Calculated properties

1. diarsenic triselenide (As$_{2}$Se$_{3}$) in C2/m, no. 12: MS0 computed E$_{g}$^dir 0.843 eV [measured: As2Se3 (phase not stated): smallest direct gap 2.2 eV (single crystal, optical absorption and photoconduction)]
2. Cd4SnS4Te in R3m: GGA-PBEsol elastic tensor component C$_{33}$ 107.8 GPa, elastic tensor component C$_{44}$ 32.81 GPa, Poisson's ratio (Voigt–Reuss–Hill average) 0.323, v$_{L}$ (polycrystal) 4.202 km/s, aggregate shear-wave velocity V$_{S}$ 2.151 km/s, Debye temperature (elastic) 257.1 K